free pair of neutral rhenium and mercury atoms, lowest electronic state found, head-on collision, by centre-of-mass energy by scalar-relativistic ωB97M-V (remark: not checked against measurements; lacks spin-orbit coupling, which matters here) → minimum internuclear distance at a collision energy of 1 eV 2.420 Å, minimum internuclear distance at a collision energy of 3 eV 2.168 Å, minimum internuclear distance at a collision energy of 10 eV 1.870 Å, minimum internuclear distance at a collision energy of 30 eV 1.582 Å, minimum internuclear distance at a collision energy of 100 eV 1.273 Å
an isolated pair of neutral Hg atoms, lowest electronic state found, head-on collision, by centre-of-mass energy by scalar-relativistic PBE0 (remark: not checked against measurements) → minimum internuclear distance at a collision energy of 1000 eV 0.804 Å, minimum internuclear distance at a collision energy of 3000 eV 0.602 Å
free pair of neutral beryllium and palladium atoms, lowest electronic state found, head-on collision, by centre-of-mass energy by scalar-relativistic PBE0 (remark: not checked against measurements) → minimum internuclear distance at a collision energy of 1 eV 1.419 Å, minimum internuclear distance at a collision energy of 3 eV 1.337 Å, minimum internuclear distance at a collision energy of 10 eV 1.179 Å, minimum internuclear distance at a collision energy of 30 eV 0.989 Å, minimum internuclear distance at a collision energy of 100 eV 0.762 Å, minimum internuclear distance at a collision energy of 300 eV 0.549 Å
free pair of neutral titanium and iodine atoms, lowest electronic state found, head-on collision, by centre-of-mass energy by scalar-relativistic r2SCAN (remark: not checked against measurements; r2SCAN's free Ti atom has a configuration that isn't the lowest in CCSD(T)) → minimum internuclear distance at a collision energy of 1 eV 1.957 Å, minimum internuclear distance at a collision energy of 3 eV 1.875 Å, minimum internuclear distance at a collision energy of 10 eV 1.695 Å, minimum internuclear distance at a collision energy of 30 eV 1.452 Å, minimum internuclear distance at a collision energy of 100 eV 1.145 Å
an isolated pair of neutral Be and Ar atoms, lowest electronic state found, head-on collision, by centre-of-mass energy by scalar-relativistic ωB97M-V (remark: not checked against measurements) → minimum internuclear distance at a collision energy of 1000 eV 0.2716 Å, minimum internuclear distance at a collision energy of 3000 eV 0.1473 Å
free pair of neutral nickel and thallium atoms, lowest electronic state found, head-on collision, by centre-of-mass energy by scalar-relativistic MP2 (remark: not checked against measurements; lacks spin-orbit coupling, which matters here) → minimum internuclear distance at a collision energy of 30 eV 1.393 Å, minimum internuclear distance at a collision energy of 100 eV 1.138 Å
free pair of neutral cobalt and technetium atoms, lowest electronic state found, head-on collision, by centre-of-mass energy by scalar-relativistic MP2 (remark: not checked against measurements; less sure, as one determinant describes the pair poorly; far from CCSD(T), as second order isn't enough) → minimum internuclear distance at a collision energy of 1 eV 1.508 Å, minimum internuclear distance at a collision energy of 3 eV 1.450 Å, minimum internuclear distance at a collision energy of 30 eV 1.206 Å
free pair of neutral beryllium and barium atoms, lowest electronic state found, head-on collision, by centre-of-mass energy by scalar-relativistic r2SCAN (remark: not checked against measurements) → minimum internuclear distance at a collision energy of 1 eV 2.087 Å, minimum internuclear distance at a collision energy of 3 eV 1.831 Å, minimum internuclear distance at a collision energy of 10 eV 1.479 Å, minimum internuclear distance at a collision energy of 30 eV 1.181 Å, minimum internuclear distance at a collision energy of 100 eV 0.855 Å, minimum internuclear distance at a collision energy of 300 eV 0.604 Å